First-principles data

| crystal | case | method | remark | result |
|---|---|---|---|---|
| NH$_{3}$(ad) → NH$_{2}$(ad) + H(ad) on Al/Co-terminated CoAl(110) precovered with 3.3 × 10¹⁴ I atoms/cm² | periodic surface cell of 0.91 square nanometres | rev-vdW-DF2 | - | length of the breaking N-H bond in the transition state 1.36 Å; imaginary frequency of the transition state (magnitude, rigid slab) 1055 cm^-1; Q$_{ads}$^TS (Bader, net) -0.34 e; ZPE correction to the forward barrier -0.17 eV |
| reaction Hf(N(CH3)2)2(NH2)(Cp)* → Hf(HN(CH3)2)(N(CH3)2)Cp(NH)* on Hf/N-terminated HfN(100) | - | rev-vdW-DF2 | a much lower path may exist | length of the breaking N-H bond in the transition state 1.29 Å; N-H bond length in the transition state (forming bond) 1.36 Å; imaginary frequency of the transition state (magnitude, rigid slab) 1289 cm^-1; Q$_{ads}$^TS (Bader, net) -1.04 e; ZPE correction to the forward barrier -0.24 eV |
| H-loss step CH$_{2}$NH* → CH$_{2}$N* + H* on the ScSi(010) slab (Sc/Si-terminated, bulk cell edges c < a < b) | - | rev-vdW-DF2 | - | length of the breaking N-H bond in the transition state 1.55 Å; imaginary frequency of the transition state (magnitude, rigid slab) 992 cm^-1; Q$_{ads}$^TS (Bader, net) -1.22 e; ZPE correction to the forward barrier -0.16 eV |
| elementary step NH$_{3}$* → NH$_{2}$* + H* on C$_{6}$H$_{6}$-covered Mo(321) with 1.2 preadsorbed C$_{6}$H$_{6}$ per nm² | periodic surface cell of 1.67 square nanometres | rev-vdW-DF2 | - | length of the breaking N-H bond in the transition state 1.36 Å; imaginary frequency of the transition state (magnitude, rigid slab) 1243 cm^-1; Q$_{ads}$^TS (Bader, net) -0.30 e; ZPE correction to the forward barrier -0.16 eV |
| reaction Mo((CH3)3CNH)((CH3)3CN)N* → Mo((CH3)3CN)2N* + H* on Mo/N-terminated β-Mo2N(001) | - | rev-vdW-DF2 | the program warned about an electronic state; the barrier may be far too high, as the path may not begin at the reactant's lowest pose | length of the breaking N-H bond in the transition state 1.45 Å; imaginary frequency of the transition state (magnitude, rigid slab) 1221 cm^-1; Q$_{ads}$^TS (Bader, net) -1.46 e; ZPE correction to the forward barrier -0.20 eV |
| surface reaction NH$_{3}$* → NH$_{2}$* + H* over Ir(111) at a Me-amd coverage of 2.5 per nm² | 1.61 nm² cell, Me-amd: N,N'-dimethylacetamidinate | rev-vdW-DF2 | - | length of the breaking N-H bond in the transition state 1.61 Å; imaginary frequency of the transition state (magnitude, rigid slab) 806 cm^-1; Q$_{ads}$^TS (Bader, net) -0.16 e; ZPE correction to the forward barrier -0.24 eV |